At the r2SCAN+SOC level, Sn2ZnBaF8 (P-1) shows a spin splitting of the valence band of 0.00 meV, a valence-band spin-splitting constant of 0.00 eV Å, a spin-orbit-induced spin splitting in the conduction band of 0.00 meV and a CB spin-splitting coefficient α of 0.00 eV Å.

At the DFT (r2SCAN) level, GaFeCrC (P-3m1) shows a log-log slope of magnetic moment versus volume of 1.09 and a modulus of hydrostatic compression of 159 GPa.

At the DFT (r2SCAN) level, ZrHfCe2N4 (P2/m) shows a DOS at EF with SOC of 0.51 per eV per atom.

According to r2SCAN+rVV10, InHgS (C2/m) has an electron effective mass me* at 4° from c of 0.29 m0, a b-axis electron effective mass of 0.37 m0 and a CB effective mass me* at 4° from the a* direction of 0.79 m0.

According to hybrid DFT (HSE06), iridium(III) sulfide (Pbcn) has a computed smallest valence-to-conduction band separation at the same k-point of 1.82 eV, a computed Eg (with SOC) of 1.70 eV and a computed lowest direct bandgap including spin-orbit interaction of 1.74 eV.

At the DFT (r2SCAN) level, Ti3HfAs2 (I4mm) shows a CIE 1976 lightness of 76, an a* of 1, a CIE b* of 5 and a chroma (C*ab) of 5.

At the r2SCAN+rVV10 level, ScInTe3 (Cmc21) shows an electric field gradient (EFG) Vzz at scandium nuclei of -0.72 ×10²¹ V/m², a ηQ(Sc) of 0.89, a magnitude of e²qQ/h at the Sc site of 3.81 MHz, a highest zero-field quadrupole resonance frequency of the Sc nuclei of 0.748 MHz, an electric field gradient (EFG) Vzz at indium nuclei of -4.37 ×10²¹ V/m² and a ηQ(In) of 0.70.

At the DFT (r2SCAN) level, Ag5Y3 (P-62m) shows a n(Y 4d) per atom summed over filled states of 2.1, a centroid of the occupied Y 4d PDOS (EF = 0) of -2.12 eV, a n(Ag 4d) per atom summed over filled states of 9.8 and a centroid of the occupied Ag 4d PDOS (EF = 0) of -5.28 eV.